DFT results

a Ge vacancy near the interface of SiO2 on Si0.75Ge0.25(110) strained to Si, 2.6 Å into the Si0.75Ge0.25 from interface 2, at a site bonded to 4 Si | TASK (remark: one site in one model; one charge is only metastable; the same calculation in HSE06 missed its lab check) | thermodynamic charge transition level ε(-1/-2) referenced to the Si0.75Ge0.25 valence band maximum 0.93 eV